1. Nb3Sb2Te5 (I-43m): DFT (r2SCAN) size of the Sb NMR quadrupolar coupling CQ 470 MHz, frequency of the uppermost Sb NQR line 141 MHz
2. BaCu2Ga2 (C2/c): DFT (r2SCAN) size of the Cu NMR quadrupolar coupling CQ 26.6 MHz, frequency of the uppermost Cu NQR line 14.9 MHz, principal EFG component Vzz at the Ga site 7.15 ×10²¹ V/m², (Vxx − Vyy)/Vzz at the Ga site 0.60, size of the Ga NMR quadrupolar coupling CQ 29.5 MHz, frequency of the uppermost Ga NQR line 15.6 MHz
3. BaMgS2 (Pnma): r2SCAN+rVV10 size of the Mg NMR quadrupolar coupling CQ 4.54 MHz, frequency of the uppermost Mg NQR line 1.36 MHz
4. HfPd2Bi (P4/mmm): DFT (r2SCAN) size of the Pd NMR quadrupolar coupling CQ 123 MHz, frequency of the uppermost Pd NQR line 36.8 MHz, principal EFG component Vzz at the Bi site -47.1 ×10²¹ V/m², (Vxx − Vyy)/Vzz at the Bi site 0.00, size of the Bi NMR quadrupolar coupling CQ 481 MHz, frequency of the uppermost Bi NQR line 80.2 MHz